DFT results

Compound; Symmetry; Theory; Result
ZrGeO4; I41/amd; r²SCAN; "elastic stiffness coefficient c44 91.62 GPa; max. Γ phonon freq. (computed cell) 905.5 1/cm; νH 0.314; speed of sound (longitudinal, polycrystalline) 7.897 km/s; polycrystalline shear wave velocity 4.115 km/s; θD^el 602.0 K"
YGaO2S; P4mm; PET-OMAD-S (machine-learned potential); "elastic stiffness coefficient c44 36.75 GPa; νH 0.290; speed of sound (longitudinal, polycrystalline) 6.077 km/s; polycrystalline shear wave velocity 3.307 km/s; θD^el 443.1 K"
BaCa2LaIr; P4/mmm; MACE-MPA-0 (machine-learned potential); "elastic stiffness coefficient c44 13.49 GPa; νH 0.287; speed of sound (longitudinal, polycrystalline) 3.256 km/s; polycrystalline shear wave velocity 1.779 km/s; θD^el 175.4 K"
La5TiIn2N2; I4/mmm; SevenNet-0 (machine-learned potential); "elastic stiffness coefficient c44 19.83 GPa; νH 0.344; speed of sound (longitudinal, polycrystalline) 3.867 km/s; polycrystalline shear wave velocity 1.886 km/s; θD^el 216.7 K"
CaNi2PdZn2; P-3m1; MACE-MPA-0 (machine-learned potential); "elastic stiffness coefficient c44 31.92 GPa; νH 0.283; speed of sound (longitudinal, polycrystalline) 4.079 km/s; polycrystalline shear wave velocity 2.243 km/s; θD^el 292.1 K"
CsKRbLaI6; R3; SevenNet-0 (machine-learned potential); "elastic stiffness coefficient c44 2.39 GPa; max. Γ phonon freq. (computed cell) 113.4 1/cm; excess enthalpy over a mechanical mixture of R3 CsRb2LaI6 and R3 CsK2LaI6 -1.943 meV/atom; νH 0.407; speed of sound (longitudinal, polycrystalline) 1.670 km/s; polycrystalline shear wave velocity 0.660 km/s"
MgHg2ZnTe4; P3m1; PET-OMat-S+D3(BJ) (machine-learned potential); "elastic stiffness coefficient c44 11.09 GPa; νH 0.357; speed of sound (longitudinal, polycrystalline) 3.003 km/s; polycrystalline shear wave velocity 1.414 km/s; θD^el 147.9 K"
BaSiF6; R-3; PET-MAD-S 1.6 (machine-learned potential); "elastic stiffness coefficient c44 16.15 GPa; νH 0.248; speed of sound (longitudinal, polycrystalline) 3.414 km/s; polycrystalline shear wave velocity 1.977 km/s; θD^el 274.1 K"